Q: What does r²SCAN give for SrSnS2F [#129]?
A: The DOS at EF is 0.18 per eV per atom.

Task: estimate the r²SCAN result for Sc3Mg2Cu2 [Cmmm].
Answer: interband imaginary permittivity ε″ at 0.5 eV 75, interband imaginary permittivity ε″ at 0.75 eV 54, interband imaginary permittivity ε″ at 1 eV 33, interband imaginary permittivity ε″ at 1.25 eV 25, interband imaginary permittivity ε″ at 1.5 eV 18 and interband imaginary permittivity ε″ at 2 eV 14

Q: What does r²SCAN+rVV10 give for La2AsBr2 [#164]?
A: The interband imaginary permittivity ε″ at 3 eV is 5.3 and the interband imaginary permittivity ε″ at 5 eV is 3.0.

Task: estimate the r²SCAN result for ScRuSn2 [#139].
Answer: unscreened Drude plasma frequency ħω_p 4.98 eV, minimum principal-axis bare plasma energy ħω_p,min 4.87 eV, ħω of the lowest plasmon 14.74 eV, plasmonic quality factor −ε1/ε2 at 633 nm 0.17, solar absorptivity of the opaque material 35 % and daylight transmittance of a 10 nm film 18 %

Task: estimate the r²SCAN result for CaRhAs [#198].
Answer: unscreened Drude plasma frequency ħω_p 2.44 eV, ħω of the lowest plasmon 12.86 eV, plasmonic quality factor −ε1/ε2 at 633 nm 0.04, solar absorptivity of the opaque material 47 %, daylight transmittance of a 10 nm film 32 % and average interband ε₂ between 800 and 2500 nm 31

Q: What does r²SCAN give for CoInNbS3 [P21/m]?
A: The C46 is 7.6 GPa.

Task: estimate the r²SCAN result for AgPtO3 [Fd-3m].
Answer: volume per atom 13 A^3/atom

Q: What does r²SCAN+rVV10 give for UTe2Br6 [#2]?
A: The magnetization M is 0.0 μB per atom.

Q: What does r²SCAN+rVV10 give for Ba2Mg2Sb3 [#12]?
A: The hydrostatic pressure coefficient of the energy gap is -14.9 meV/GPa, the calculated change in band gap per unit volumetric strain is 0.56 eV, the calculated derivative of the smallest direct gap with respect to ln V is 0.39 eV and the K is 37.9 GPa.

Q: What does r²SCAN give for Ta3Nb4Ni6 [#166]?
A: The average volume of tantalum atoms by Bader partitioning is 15.7 Å3, the average volume of niobium atoms by Bader partitioning is 14.9 Å3 and the average volume of nickel atoms by Bader partitioning is 13.2 Å3.

Task: estimate the r²SCAN result for CeCdV2O8 [#119].
Answer: number of electrons in occupied 5d states per Ce atom 1.3, occupied Ce 5d band center relative to the valence band maximum -2.79 eV, number of electrons in occupied 4f states per Ce atom 0.8, occupied Ce 4f band center relative to the valence band maximum -1.44 eV, number of electrons in occupied 4d states per Cd atom 10 and occupied Cd 4d band center relative to the valence band maximum -5.85 eV

Q: What does r²SCAN shifted to the HSE06 gap give for Hf2V2O8(SO4) [#9]?
A: The direct optical absorption onset E_onset at 1 μm⁻¹ is 4.80 eV, the calculated excess of the optical onset over the energy gap is 0.21 eV, the direct optical absorption onset E_onset at 10 μm⁻¹ is 4.96 eV, the direct absorption coefficient at 589 nm is 0.00 per μm and the theoretical maximum power conversion efficiency of a 0.5 μm thick solar cell from direct absorption is 0.0 %.

Task: estimate the r²SCAN+U shifted to the HSE06 gap result for K2TlUCl6 [#12].
Answer: direct optical absorption onset E_onset at 1 μm⁻¹ 3.02 eV, calculated excess of the optical onset over the energy gap 0.09 eV, direct optical absorption onset E_onset at 10 μm⁻¹ 3.57 eV, direct absorption coefficient at 589 nm 0.00 per μm and theoretical maximum power conversion efficiency of a 0.5 μm thick solar cell from direct absorption 4.4 %

Q: What does r²SCAN+rVV10 give for Rb2Au2UTe4 [#12]?
A: The largest spin magnetic moment in an atom-centered sphere is 2.29 Bohr magnetons.

Task: estimate the r²SCAN result for Ag4OF [#10].
Answer: minimum Ag–O interatomic distance 2.34 Å and minimum Ag–F interatomic distance 2.40 Å

Task: estimate the r²SCAN result for Y5MgRh6 [Immm].
Answer: C11 171 GPa, C12 86.1 GPa, C13 90.1 GPa, C22 176 GPa, C23 87.9 GPa and C33 172 GPa